Simulation summary

indium monobismuthide (space group P4/nmm) by WC → density of states within about 0.2 eV of the Fermi level 0.284 states/eV per atom, shear modulus (Hill average) 16.69 GPa, Young's modulus (Hill average) 43.94 GPa, elastic constant C11 61.69 GPa, elastic constant C12 41.72 GPa, elastic constant C13 31.40 GPa
CuInO2 (space group P4mm) by LDA → density of states within about 0.2 eV of the Fermi level 0.281 states/eV per atom, mean Fermi velocity 5.804 10⁵ m/s
Ga1 Ge2 Sb1 Te5 (space group P3m1), +1.5% biaxial strain in the (0001) plane, other dimensions held by rev-vdW-DF2 → density of states within about 0.2 eV of the Fermi level 0.294 states/eV per atom
Hf2VCN2 (space group P3m1), on the lattice of Ti2VCN2 by PBE → density of states within about 0.2 eV of the Fermi level 0.341 states/eV per atom, Drude plasma energy (mean over directions) 5.460 eV, Drude plasma energy (in the basal plane) 5.519 eV, Drude plasma energy (along c) 5.342 eV, resistivity times mean free path, ρλ (mean over directions) 9.883 10⁻¹⁶ Ω m², resistivity times mean free path, ρλ (in the basal plane) 9.183 10⁻¹⁶ Ω m²